Calculated properties

- Ge2O3 [R-3], at 300 K: r2SCAN+rVV10 phonon thermal conductivity 28 W/mK, lattice contribution to thermal conductivity in the isotopically pure limit 29 W/mK, lattice thermal conductivity at a crystallite size of 100 nm 9.8 W/mK, lattice component of thermal diffusivity 12 mm²/s, C_V/V 2.32 MJ/(m³ K), anharmonic phonon linewidth as a percentage of phonon frequency (weighted by heat capacity) 1.4
- Ba4MgC4N8F2 [P2_1/c, No. 14], holes: HSE06 with spin–orbit coupling maximum PF/τ at 300 K 8.4 ×10¹⁰ W/(m K² s), maximum PF/τ at 600 K 12 ×10¹⁰ W/(m K² s), maximum PF/τ at 900 K 12 ×10¹⁰ W/(m K² s)